DFT results

crystal & space group & theory & calculated energy gap [eV] \\
\hline
scheelite-type SrMoO4 & I41/a & HSE & 5.2 \\